First-principles data

Compound  System  Method  Remark  Result
an O dangling bond (backed by one Si) with Cl in place of the O near the interface of amorphous SiO2 on monolayer MoS2  1.5 Å into the amorphous SiO2 from interface 1  r2SCAN+rVV10  one site in one model; not checked against measurements  passivation reaction energy (negative if exothermic) exchanging atoms with Cl2 molecules and O2 molecules (Fermi level at mid-gap of monolayer MoS2) -0.09 eV
O dangling bond (backed by one Al and one H) with Cl in place of the O near the interface of amorphous Al2O3 on monolayer WSe2  distance from interface 2 into the amorphous Al2O3: 0.8 Å  HSE06+D3(BJ)  one site in one model; not checked against measurements  passivation reaction energy (negative if exothermic) exchanging atoms with Cl2 molecules and O2 molecules (Fermi level at mid-gap of monolayer WSe2) 0.58 eV
O dangling bond (backed by one Si) with Cl in place of the O near the interface of SiO2 on Si0.75Ge0.25(110) strained to Si  distance from interface 1 into the amorphous SiO2: 5.8 Å  r2SCAN  one site in one model; not checked against measurements  passivation reaction energy (negative if exothermic) exchanging atoms with Cl2 molecules and O2 molecules (Fermi level at mid-gap of Si0.75Ge0.25) -0.16 eV